Simulation summary

- C8H18N4O3 (space group C2/c, No. 15): r2SCAN+rVV10 electron mass (at 4° from a) 0.79 m_e, electron mass (along b) 1.7 m_e, electron mass (at 4° from the normal to the ab plane) 2.2 m_e
- AgGaO(SeO4) (space group C2/c, No. 15): r²SCAN electron mass (along b) 0.32 m_e, electron mass (at 6° from the normal to the ab plane) 0.33 m_e, electron mass (at 6° from a) 0.41 m_e
- V4Mn5Ru (space group P4/mmm, No. 123): r²SCAN states at the Fermi level 0.65 per eV per atom
- Ca2CoB10 (space group Pbam, No. 55): r²SCAN plasma frequency 0.70 eV, rms Fermi velocity 2.05 ×10⁵ m/s, resistivity times mean free path 289 ×10⁻¹⁶ Ω m², lowest plasma frequency 0.57 eV, highest plasma frequency 0.86 eV, resistivity times mean free path along best axis 202 ×10⁻¹⁶ Ω m²
- ErWC2 (space group Pnma, No. 62): r²SCAN reflectance (450 nm) 44 %, reflectance (550 nm) 48 %, reflectance (633 nm) 48 %, reflectance (650 nm) 49 %
- CsYMgCl6 (space group P312, No. 149): r2SCAN+rVV10 electron mass (in the ab plane) 2.9 m_e, electron mass (along c) 17 m_e
- Sc4Pd15Sn (space group P4/mmm, No. 123): r²SCAN unscreened plasma energy of free electrons 3.64 eV, least unscreened plasma energy over polarisations 3.03 eV, lowest plasmon 9.02 eV, sunlight absorbed by an opaque piece 44 %, daylight through a 10 nm film 13 %, width of hyperbolic range 0.00 eV
- Ti3VFe8 (space group R3m, No. 160): r²SCAN log moment slope with log volume 1.23, hydrostatic bulk modulus 141 GPa